Simulation summary

When a surface Zn atom (bonded to 3 O, and to O of the adsorbate; level with the adsorbate-free surface's top heavy atom; Zn-O 1.93 to 2.07 Å, Zn-adsorbate O 1.94 Å) beside reacted HCOOH (split into CHO2 (on Zn) and H (on O)) on bare wurtzite ZnO(10-10) surface (coverage 0.75 per nm²) is calculated with r2SCAN on r2SCAN+rVV10 geometries (remark: other products may be lower), the Q_Bader of Zn (ground state) is 1.31 e and the Bader atomic charge q(Zn) in the core-hole final state, hole charge counted is 1.91 e.